Calculated properties

When a sheet of PbBi2S4 in R-3m (1 layer) is calculated with LDA, the electron affinity is 5.48 eV.

We ran EV93 on CsAuTe<sub>2</sub>Se(001) surface in C2/c, no. 15 (11.4 Å thick film) and found that its electron affinity is 3.19 eV.

When MgCdSTe(11-20) surface in R3m, no. 160 (6.5 Å thick film) is calculated with r2SCAN+D3(BJ)-ATM, the electron affinity is 3.44 eV.

When SrO<sub>3</sub>(100) surface in Aea2, no. 41 (11.7 Å thick film) is calculated with r2SCAN+D3(BJ), the electron affinity is 1.44 eV.

When a (110) slab of InP (thickness ≈ 10 Å, As substituted for the outermost P) is calculated with LDA, the electron affinity is 4.15 eV.

When delafossite ScAgO<sub>2</sub>(11-20) surface in R-3m, no. 166 (9.6 Å thick film) is calculated with PBEsol, the electron affinity is 2.63 eV.

We ran r2SCAN+D3(BJ)-ATM on the (110) surface of Ba2CdTeO6 in Fm-3m (11.8 Å film) and found that its electron affinity is 4.45 eV.

We ran mBEEF on the (001) surface of BaScAuTe3 in P21/m (9.6 Å film) and found that its electron affinity is 3.93 eV.

When the (11-20) surface of In3GaAs4 in P3m1 (8.4 Å film) is calculated with HSE06, the electron affinity is 3.74 eV.

When wolframite-type MgMoO<sub>4</sub>(110) surface (10.9 Å thick film) is calculated with r2SCAN, the electron affinity is 4.60 eV.

We ran HISS on CdHg<sub>3</sub>Te<sub>4</sub>(11-20) surface in R3m, no. 160 (4.6 Å thick film) and found that its electron affinity is 3.41 eV.

We ran PBEsol on a (010)-oriented surface of imiterite (Ag<sub>2</sub>HgS<sub>2</sub>) (11.8 Å thick film) and found that its electron affinity is 4.84 eV.

We ran TM on a 2D sheet of ZrP<sub>2</sub>O<sub>6</sub>F<sub>2</sub> and found that its electron affinity is 3.54 eV.

We ran LDA on CaInClBr<sub>2</sub>(110) surface in Cmcm, no. 63 (12.2 Å thick film) and found that its electron affinity is 3.32 eV.

When S substituting for Cl in a sheet of Li2HfCl6 (1 in 24) is calculated with HSE06, the electron affinity is 6.02 eV.

We ran r2SCAN on a (111)-oriented slab of cesium thorium iodide (Cs₂ThI₆) (~14 Å thick, indexed on the ordered crystal's axes, outermost I replaced by Br) and found that its electron affinity is 2.31 eV.